{"compound": "Sn₂BaO₅", "space_group": "#12", "method": "r²SCAN", "heat of formation [eV/atom]": -2.1}
{"compound": "VSrNaO₄", "space_group": "#63", "method": "r²SCAN", "heat of formation [eV/atom]": -2.8}
{"compound": "TiP₃N₆", "space_group": "#15", "method": "r2SCAN+rVV10", "heat of formation [eV/atom]": -0.8}
{"compound": "IrNiMnScY", "space_group": "#47", "method": "r²SCAN", "heat of formation [eV/atom]": -0.5}
{"compound": "TaBi₂AgS₆", "space_group": "#26", "method": "r2SCAN+rVV10", "heat of formation [eV/atom]": -0.6}
{"compound": "TiZr₂N₄", "space_group": "#62", "method": "r²SCAN", "heat of formation [eV/atom]": -1.7}
{"compound": "SiTeS₄", "space_group": "#14", "method": "r2SCAN+rVV10", "heat of formation [eV/atom]": -0.3}
{"compound": "BiGeS4", "space_group": "P-1", "method": "r2SCAN+rVV10", "heat of formation [eV/atom]": -0.3}